At the DFT (r2SCAN) level, CaRhIn2 (space group Pnma) shows a net magnetic moment μ of 0.00 μ_B/atom.
At the DFT (r2SCAN) level, a (22-43) slab of hexagonal tantalum disilicide shows a work function of 4.47 eV. In the lab, TaSi2 (P6222) shows a work function of 4.71 eV (298 K).
At the r²SCAN+rVV10 level, KMgAs (space group P4/nmm) shows a crystallographic density Dx of 2.91 g/cc, a ΔE vs. competing phases of -125 meV/atom and an energy of cohesion of 2.79 eV atom⁻¹.
According to r²SCAN+rVV10, tetragonal beta-bismuth oxide has a heat of formation of -1.33 eV atom⁻¹. As measured, Bi2O3 (P21/c) has a formation enthalpy of -138 kcal/mol, or -1.2 eV/atom (298 K).
According to hybrid DFT (HSE06), KLiZnS2 (space group I-4m2) has a calculated energy gap of 3.67 eV.
At the DFT (r2SCAN) level, AlTiN2 (space group R-3m) shows an atomic volume of 8.9 Å3/atom.
At the DFT (r2SCAN) level, TmMgGa (space group P-62m) shows a bulk modulus B0 of 68 GPa.
According to DFT (r2SCAN), NaNi4P3 (space group P4/mmm) has a crystallographic density Dx of 5.69 g/cc, a ΔE vs. competing phases of 2 meV/atom, an energy of cohesion of 4.29 eV atom⁻¹ and a DOS at the Fermi level of 0.58 per eV per atom.